Computed values

When Sn₅SiP₆ in Cm is calculated with LDA (remark: doubtful: it includes the strain energy of another functional's geometry), the formation energy is 0.1 eV/atom.

When stannite Cu₂CoGeSe₄ is calculated with r2SCAN, the largest spin moment on one atom is 2.314 μB.